Computed values

[PBEsol0] HgZn4S4Te in R3m: calculated band gap = 1.4 eV